Calculated properties

Crystal  Symmetry  System  Method  Remark  Result
TaVO5(010) surface  P21/m  5.6 Å thin film  r²SCAN+rVV10  -  ionization energy 7.24 eV
Sc2ZnGeO6  R3  F on the O site (F_O) (4-fold site), 16.7% F-doped  DFT-PBE  doubtful  net magnetic moment of the simulation cell (spin only) 0.450 μB; largest on-site spin moment 0.067 μB